DFT results

When the H-transfer step from adsorbed CH$_{3}$CH$_{2}$CH$_{2}$CH$_{2}$ to the Rh(111) surface, CH$_{3}$CH$_{2}$CH$_{2}$CH$_{2}$* → CH$_{3}$CH$_{2}$CH$_{2}$CH* + H* is calculated with r2SCAN+rVV10//rev-vdW-DF2 (remark: the same calculation in rev-vdW-DF2 missed its lab check; the slab's lower magnetic state isn't used), the forward activation barrier from the adsorbed reactant is 0.33 eV.
We ran optB88-vdW//rev-vdW-DF2 on SiH$_{3}$Cl(ads) → SiH$_{2}$Cl(ads) + H(ads) on Si-terminated Mo$_{5}$Si$_{3}$(110) (remark: the same calculation in rev-vdW-DF2 missed its lab check; the barrier may be too low, as DFT didn't follow the whole path; it probably has a faster way to split) and found that its forward activation barrier from the adsorbed reactant is 0.01 eV and its transition-state energy referenced to the vapor-phase reactant is -1.18 eV.
We ran RPBE//rev-vdW-DF2 on the reaction MoON* → MoO* + N* on Mo/N-terminated β-Mo2N(001) and found that its forward activation barrier from the adsorbed reactant is 1.14 eV.
We ran r2SCAN+rVV10//rev-vdW-DF2 on the surface reaction CpH_ads → Cp_ads + H_ads on RuAl(100) with Al termination (remark: the same calculation in rev-vdW-DF2 missed its lab check) and found that its forward activation barrier from the adsorbed reactant is 0.90 eV and its transition-state energy referenced to the vapor-phase reactant is -0.53 eV.
When the reaction AlCpI2* → AlCpI* + I* on Al/Sc-terminated Al3Sc(111) is calculated with r2SCAN+rVV10//rev-vdW-DF2 (remark: the same calculation in rev-vdW-DF2 missed its lab check), the forward activation barrier from the adsorbed reactant is 0.11 eV and the transition-state energy referenced to the vapor-phase reactant is -2.27 eV.
When the reaction Ru(hfac)2(CO)* → Ru(hfac)2* + CO* on Ru(0001) (hfac: hexafluoroacetylacetonate) is calculated with RPBE//rev-vdW-DF2 (remark: a much lower path may exist), the forward activation barrier from the adsorbed reactant is 0.08 eV.
When bond cleavage in H$_{2}$O* yielding OH* + H* on ε-TaN(10$\bar{1}$1) terminated by N atoms is calculated with optB88-vdW//rev-vdW-DF2 (remark: the same calculation in rev-vdW-DF2 missed its lab check), the forward activation barrier from the adsorbed reactant is 0.19 eV and the transition-state energy referenced to the vapor-phase reactant is -1.12 eV.
We ran rev-vdW-DF2 on the reaction CH2NH2* → CHNH2* + H* on N/Ti-terminated TiN(100) (remark: this method missed its lab check) and found that its forward activation barrier from the adsorbed reactant is 1.64 eV.